Computed values

At the r2SCAN with semicore states level, an O atom (bonded to 3 In at 2.07 to 2.09 Å) in a-In-Ga-O (cation ratio In:Ga = 2:1) (melt-quench model no. 6, without defects) (remark: such values missed their lab check; a learned potential made the glass) shows an oxygen-17 quadrupolar coupling C_Q of 4.46 MHz.

According to LAK on r2SCAN geometries, an O atom (neighbours In at 2.07 Å (which has 6 O), In at 2.16 Å (6 O), In at 2.18 Å (6 O); 2.43 Å from the defect) at an O vacancy holding one H (charge -1; as H on metal; the missing O was bonded to 2 In and 1 Ga; nearest metals Ga at 1.7 Å, In at 1.8 Å, In at 2.2 Å, Ga at 3.1 Å and Ga at 3.4 Å) in amorphous In-Ga-Zn oxide (In:Ga:Zn = 3:2:1) (remark: such values missed their lab check; a learned potential made the glass; it may ionize in a larger cell; metals trap two of the electrons, and in HSE06 such forms are almost never as stable as charge +1) has an oxygen-17 quadrupolar coupling C_Q of 4.57 MHz and an electric field gradient asymmetry parameter of 0.15.